Calculated properties

[r2SCAN] EuAuIn2 (010) surface (Cmcm), outermost layer Eu, subsurface 2 In: outward relaxation of surface Eu atoms relative to the slab center = -0.14 Å
[r2SCAN] KH (Fm-3m), (110) surface, ending in half a plane of KH over KH: energy of occupied surface states above the valence band maximum = 0.13 eV, direction-averaged surface stress (tensile positive) = 0.1 N/m